With DFT-HSE06, we obtain for PtNiSr3O6 [R-3c] a calculated maximum bandgap in the neighbourhood of the Fermi energy of 4.203 eV, a calculated gap between the highest occupied and lowest unoccupied levels of 4.203 eV and a largest atomic spin magnetic moment of 1.740 μB. With DFT-PBEsol, we obtain for Fe substituting for Ni (site 3 of 4) in Hf2Ni9Al [P4/mmm] (1 in 36) a lattice parameter along the a axis of 3.649 Å, a length of lattice vector c of 10.76 Å, a mean dopant-site bond length (CN = 12) of 2.598 Å and a volumetric strain based on volume per atom of 0.196 %. Calculations on the (110) ordered CoGa0.2Al0.8 surface [P4/mmm] (4.0 Å thick layer) with DFT-r2SCAN yield an avg. NN distance r_NN of 2.462 Å, a slab thickness between the outermost nuclei of 2.977 Å and a closest atom–atom distance of 2.451 Å. Calculations on the point defect Co_{Rh} (5-fold site) in Rh6HfSi4 [P-6m2] (site fraction 1/18) with DFT (LDA) yield an electronic density of states near the Fermi level (within about 0.4 eV) of 0.428 states/eV per atom. Calculations on the point defect Cd_{Ta} in AlB2-type TaB2 [P6/mmm] (site fraction 1/24) with DFT-r2SCAN yield an electronic density of states near the Fermi level (within about 0.4 eV) of 0.296 states/eV per atom. Calculations on a two-dimensional (2D) nanosheet of 12H polytype of CdI2 [P-3m1] (1-layer slab) with PET-MAD-S 1.6+D3(BJ) (machine-learned potential) yield a cleavage energy E_cl of 0.2 J m-2. Calculations on the point defect Ca_{Sr} in PdMg2Sr [Cmcm] (site fraction 1/8) with PET-OMat-S (machine-learned potential) yield a substitution energy E_sub of 0.0 eV. Calculations on the point defect Cl_{At} (site 1 of 2) in LaFAt2 [R3m] (site fraction 1/14) with DFT-r2SCAN (remark: doubtful: it includes the strain energy of another functional's geometry) yield a substitution energy E_sub of -1.2 eV. With r2SCAN+rVV10, we obtain for the (11-20) AgAu surface [P-6m2] (5.7 Å thick layer) an electronic density of states near the Fermi level (within about 0.2 eV) of 0.344 states/eV per atom. Calculations on NiNb2 [C2/m] with optPBE-vdW yield an electronic density of states near the Fermi level (within about 0.4 eV) of 0.901 states/eV per atom. Calculations on ordered MgS0.8Se0.2 [I4/mmm] with DFT-PBEsol yield a lowest Γ-point phonon frequency excluding acoustic modes (imaginary reported as negative) of 76.49 cm⁻¹, a mean high-frequency relative permittivity of 5.697, a n_avg (long-wavelength limit, mean over directions) of 2.387 and a refractive index difference n_e − n_o of -0.007. Calculations on InZr4Ti [P2/m] with PET-OMat-S (machine-learned potential) yield a bulk modulus B of 82 GPa.